Computed values

1. Cd3ZnS2Te2 in #160, biaxially strained by -1% in the (0001) plane: HSE06 volume 28.3 Å³ per atom